Crystal	Space group	Functional	nc(589 nm)	na(589 nm)	Refractive index along the b axis at 589 nm
MgVBr4	P2/m	r²SCAN+U+rVV10 shifted to the HSE06 gap	1.89	1.93	1.94